DFT results

HSE06 on r2SCAN geometries gives a Zn atom (bonded to 4 O; 3.57 Å from the defect) at an O vacancy (charge +2; the missing O was bonded to 1 In, 1 Ga and 1 Zn; nearest metals Ga at 2.1 Å, Zn at 2.1 Å, In at 2.5 Å, Ga at 3.0 Å and Zn at 3.4 Å) in InGaZnO₄ with an amorphous structure (remark: such values missed their lab check; a learned potential made the glass) a C_Q (e²qQ/h) of ⁶⁷Zn of 23.8 MHz.